Computed values

aluminium antimonide / r²SCAN / energy of formation -0.27 eV/atom; vs experiment: formation enthalpy -50.4 kJ/mol (298 K)
ordered Mg0.75Hg0.25Te [I-42m, #121] / r²SCAN / density 4.76 g/cm³ / energy above competing phases 10 meV/atom / cohesive energy 2.67 eV/atom
O24Sb15Sc [Pm, #6] / r2SCAN, without spin-orbit coupling, over all directions / mean electron mass 1.84 m_e
ThNi2Zn9 [I41/amd], (210) surface / RPBE (remark: on (210), with the saddle 0.31 eV below the gas) / barrier to splitting gaseous H2O in RPBE 0.00 eV
MnO6Sr2Zr [Fm-3m, #225], (211)-oriented surface / the study of adsorption in HSE06+D4 (starting from r2SCAN's structures) / adsorption energy of OH by HSE06+D4 0.02 eV
EuInY [P63/mmc, #194] / r²SCAN / shear modulus 28 GPa / Young's modulus 69 GPa
FeB-type CuY [Pnma, #62], (012)-oriented surface / r²SCAN / work function 3.16 eV
beta-tin(II) tetraborate / derived from a search for surface states (r2SCAN) / share of the crystal's semilocal gap that the face keeps 69 %
HgGa4Sb4Te [Cm] / HSE06 / calculated band gap 0.62 eV
manganese(II) metasilicate [C2/c, #15] / r²SCAN / mean surface energy of the equilibrium shape 0.945 J/m² / share of the equilibrium shape on its main form of face 49 % / flatness of the equilibrium shape 1.21 / elongation of the equilibrium shape 1.25 / sphericity of the equilibrium shape 0.88 / formation energy of a 5 nm particle -2.507 eV per atom
FeMn [Pmma, #51], (102)-oriented surface / r²SCAN / surface energy 1.98 J/m2
Ni4Sc3Y [R-3m, #166] / r²SCAN / energy of formation -0.41 eV/atom